{"compound": "Pca2_1 ZrO₂ (100) slab in vacuum (6 cation layers)", "system": "polar axis c, with 1 × (O replaced by 2 F) on each face per 26 Å² cell", "method": "HSE06 on r2SCAN+rVV10 geometries", "remark": "this method missed its lab check; the k-mesh can miss a band edge", "ionisation potential from the bulk valence band maximum averaged over the two faces [eV]": 8.98}
{"compound": "Pca2_1 HfO₂ (111) slab in vacuum (4 cation layers)", "system": "polar axis c, bare", "method": "r2SCAN+rVV10", "remark": "the same calculation in HSE06 missed its lab check; the k-mesh can miss a band edge", "ionisation energy from the bulk band edge (polarisation's positive face) [eV]": 6.52, "bulk-referenced IP on the negative side of the polarization [eV]": 8.28}
{"compound": "Pca2_1 Hf₀.₅Zr₀.₅O₂ (001) slab in vacuum (6 cation layers)", "system": "polar axis c, Hf and Zr in alternate planes, at +3% biaxial strain, with 1 × (OH⁻ added on the positive face and H⁺ added on the negative face) per 28 Å² cell", "method": "one-shot HSE06 on r2SCAN+rVV10 orbitals and geometries", "remark": "not checked against measurements; sensitive to the arrangement of H; the k-mesh can miss a band edge", "ionisation energy of the positively polarised face [eV]": 7.63, "ionisation energy I of the surface with negative bound charge [eV]": 6.92, "electron affinity of the positive polar surface [eV]": 2.51, "EA of the negatively polarized surface [eV]": 1.80, "theoretical band gap Eg (counting any surface states) [eV]": 5.1}